1. KAcPo₂ [R3̄m]: r²SCAN+rVV10 E_form -1.5 eV atom⁻¹
2. RbZnScF6 [Imma]: r²SCAN E_form -3.4 eV atom⁻¹